HSE06 hybrid DFT predicts that zinc replacing carbon in 4H-silicon carbide (at the 2b Wyckoff position with 4 Si nearest neighbours, average distance 1.88 Å) has a zero-phonon transition energy for hole capture by the q = 0 defect of 1.62 eV, a lattice reorganization energy λ (h⁺ capture, initial q = 0) of 0.32 eV, a ⟨ħω⟩ (h⁺ capture, initial q = 0) of 82 meV, a lower bound to the Huang-Rhys S factor for hole capture at a centre in charge state 0 of 3.9, a classical hole capture barrier from the configuration coordinate diagram (initial charge 0) of 1.32 eV and a photoluminescence peak energy for radiative recombination of a valence-band hole with the defect in charge state 0 of 1.30 eV.
ωB97X-D3(BJ) gives gaseous SiFI2⁻ (singlet, anion of: fluorodiiodosilyl radical) a net atomic charge of silicon in the Hirshfeld scheme of -0.01 e, a net atomic charge of fluorine in the Hirshfeld scheme of -0.26 e and a Hirshfeld net atomic charge on each iodine of -0.37 e.